DFT results

r2SCAN with HSE06 band edges run on Li4SeO5 in C2/c, Fe replacing Li (Fe_Li), Wyck. 8f, x/a = 0.2, y/b = 0.34, z/c = 0.15 (remark: further charges may be stable) finished: (2+/+) thermodynamic transition level above the valence band edge = 1.78 eV, (2+/+) thermodynamic transition level below the conduction band edge = 3.02 eV, (+/-) thermodynamic transition level above the valence band edge = 3.27 eV, (+/-) thermodynamic transition level below the conduction band edge = 1.54 eV
HSE06 run on Cu2HgSiSe2S2 in Fmm2, missing Si atom (v_Si) (remark: further charges may be stable) finished: (2+/0) thermodynamic transition level above the valence band edge = 0.49 eV, (2+/0) thermodynamic transition level below the conduction band edge = 0.82 eV, (0/2-) thermodynamic transition level above the valence band edge = 0.92 eV, (0/2-) thermodynamic transition level below the conduction band edge = 0.39 eV, (2-/3-) thermodynamic transition level above the valence band edge = 1.10 eV, (2-/3-) thermodynamic transition level below the conduction band edge = 0.22 eV
r2SCAN with HSE06 band edges run on rock-salt MgS in Fm-3m, Cu replacing Mg (Cu_Mg), defect formation energy minimized over growth conditions finished: energy of defect formation with the Fermi level at the gap centre = 0.71 eV
r2SCAN+rVV10 with HSE06 band edges run on Sn(PF6)F in P1, Cu interstitial (Cu_i), defect formation energy minimized over growth conditions (remark: further charges may be stable) finished: energy of defect formation with the Fermi level at the gap centre = 1.89 eV